Q: What does GW (G0W0@r²SCAN) give for SrC2 (C2/m)?
A: The calculated bandgap is 4.49 eV.

Task: estimate the HSE06 result for Hf2CN (P4/nmm).
Answer: N(E) within ~0.2 eV of E_F 0.148 states/eV per atom

Q: What does HSE06 give for Ti4O (Pm-3m)?
A: The mean atomic volume is 14.1 Å³/atom.

Q: What does LDA give for Zr3Sc2Zn (P4/mmm)?
A: The enthalpy of formation is -0.09 eV per atom.